Calculations on fluorite-type cobalt disilicide [Fm3̄m] with hybrid DFT (HSE06) (remark: not checked against measurements) yield a Sharvin conductance per unit area through the (001) plane of 0.782 ×10¹⁵ S/m², a Sharvin conductance per unit area through the (110) plane of 0.800 ×10¹⁵ S/m², a Sharvin conductance per unit area through the (111) plane of 0.836 ×10¹⁵ S/m² and a direction-averaged specific Sharvin conductance of 0.807 ×10¹⁵ S/m².